First-principles data

Formula & Space group & System & Theory & Remark & Electron affinity [eV] \\
\hline
YBiCu2O2S2 & P4mm & (100) surface, ending in YCuOS over BiCuOS, from the bulk band edges & HSE06 hybrid DFT & - & 3.40 \\
monoclinic Ca$_{2}$Sn$_{3}$O$_{8}$ (100) surface & C2/m & terminated by Ca over 4 O, from the bulk band edges & r2SCAN meta-GGA & - & 1.26 \\
monoclinic GeSb$_{4}$S$_{7}$ (001) surface & P2$_{1}$/m & terminated by S over Ge, from the bulk band edges & r²SCAN+rVV10 & - & 4.40 \\
tetragonal AgZn$_{2}$AlSe$_{4}$ (001) surface & I$\bar{4}$2m & terminated by half a plane of Zn over 2 Se, from the bulk band edges & HSE06 hybrid DFT & - & 3.83 \\
orthorhombic CaWON$_{2}$ (110) surface & Pmc2$_{1}$ & terminated by O over N, from the bulk band edges & HSE06 hybrid DFT & - & 3.99 \\
hexagonal Er$_{3}$CuSiS$_{7}$ (11$\bar{2}$0) surface & P6$_{3}$ & terminated by Er (out of ErS) over Er, S (out of ErS) and 2 S, from the bulk band edges & r2SCAN meta-GGA & 4f levels left out & 2.17 \\
monoclinic Mn$_{2}$CrSbO$_{6}$ (001) surface & P2$_{1}$/c & terminated by half a plane of Mn$_{2}$O$_{2}$ over 2 O, from the bulk band edges & HSE06 hybrid DFT & - & 2.60 \\
BaMg2F6 & P4/mmm & (100) surface, ending in Mg2F4 over BaF2, from the bulk band edges & HSE06 hybrid DFT & - & 0.09 \\
trigonal TiBr$_{2}$ (10$\bar{1}$3) surface & P$\bar{3}$m1 & terminated by Br over Br, Ti and Br, from the bulk band edges & HSE06 hybrid DFT & - & 3.24 \\
orthorhombic GeO$_{2}$ (010) surface & Pna2$_{1}$ & terminated by O over Ge, O and O, from the bulk band edges & HSE06 hybrid DFT & - & 5.05 \\
monoclinic MgCd$_{2}$Te$_{3}$ (010) surface & Cc & terminated by MgCdTe$_{2}$ over MgCdTe$_{2}$, from the bulk band edges & r²SCAN+rVV10 & - & 3.96 \\
wurtzite-derived Zn$_{3}$MoN$_{4}$ (001) surface & - & terminated by N over Zn$_{3}$Mo, from the bulk band edges & HSE06 hybrid DFT & - & 4.47 \\
triclinic KPr(SO$_{4}$)$_{2}$ (011) surface & P$\bar{1}$ & terminated by K over O, from the bulk band edges & r2SCAN meta-GGA & 4f levels left out & 0.17 \\
tetragonal BaLa$_{2}$ZnS$_{5}$ (112) surface & I4/mcm & terminated by half a plane of Zn$_{2}$S$_{2}$ over S, from the bulk band edges & HSE06 hybrid DFT & - & 3.62 \\
orthorhombic Ba$_{3}$SrO$_{4}$ (010) surface & Cmmm & terminated by BaSrO$_{2}$ over Ba$_{2}$O$_{2}$, from the bulk band edges & HSE06 hybrid DFT & - & 0.67 \\
Ge7Si9 & P1 & (10-4) surface, ending in Ge3Si5 over Ge4Si4, from the bulk band edges & HSE06 hybrid DFT & - & 4.04 \\
half-Heusler TbNiSb (111) surface & - & terminated by Tb over Ni, from the bulk band edges & r2SCAN meta-GGA & 4f levels left out & 2.61 \\
Ba2Sb2O7 & Imma & (110) surface, ending in half a plane of O over O and 2 O, from the bulk band edges & r2SCAN meta-GGA & - & 4.21 \\
AgSiF5(110) slab & C2/c & outermost layer Ag, subsurface F, from the bulk band edges & HSE06 hybrid DFT & - & 3.42 \\
mullite-type Bi$_{2}$Ga$_{4}$O$_{9}$ (001) surface & - & terminated by half a plane of Bi$_{2}$O$_{2}$ over 2 O, from the bulk band edges & HSE06 hybrid DFT & - & 1.65 \\
monoclinic Ti$_{2}$Si$_{2}$O$_{7}$ (110) surface & C2/m & terminated by 2 O over Ti, from the bulk band edges & HSE06 hybrid DFT & - & 2.54 \\
Ag2In2TeSe3 & C2 & (110) surface, ending in Ag over Se, from the bulk band edges & HSE06 hybrid DFT & - & 4.93 \\
Mg3WO6 & R-3 & (21-34) surface, ending in MgO over MgO2 and MgW2O5, from the bulk band edges & r2SCAN meta-GGA & - & 3.29 \\
orthorhombic BiF$_{3}$ (011) surface & - & terminated by F over Bi, from the bulk band edges & r2SCAN meta-GGA & - & 2.30 \\
monoclinic Ca$_{2}$P$_{2}$S$_{6}$ (100) surface & P2$_{1}$/c & terminated by S over S and Ca, from the bulk band edges & r2SCAN meta-GGA & - & 2.79 \\
C6H5Br3Se & C2/c & (010) surface, ending in 2 H over 2 H, 4 C, C2H2, C2H2 and 4 C, from the bulk band edges & r²SCAN+rVV10 & - & 3.50 \\
CaAgSb & Pnma & (100) surface, ending in Ca over Ag, from the bulk band edges & r2SCAN meta-GGA & The ionisation energy lies outside the usual range, so it may be wrong & 1.62 \\
CuGaSeS & Cc & (010) surface, ending in GaSeS over Cu, from the bulk band edges & r2SCAN meta-GGA & - & 4.25 \\
ilmenite-type CuVO$_{3}$ (10$\bar{1}$1) surface & R$\bar{3}$ & terminated by O over Cu, from the bulk band edges & HSE06 hybrid DFT & - & 4.62 \\
monoclinic YScTe$_{3}$ (001) surface & P2$_{1}$/m & terminated by Te over Y, from the bulk band edges & HSE06 hybrid DFT & - & 5.66 \\
tetragonal CH$_{5}$B$_{9}$Br$_{5}$Cs (001) surface & P4/nmm & terminated by half a plane of Cs over Br, from the bulk band edges & r²SCAN+rVV10 & - & 1.46 \\
HgWO4 & C2/c & (001) surface, ending in half a plane of Hg over 2 O, from the bulk band edges & HSE06 hybrid DFT & - & 4.27 \\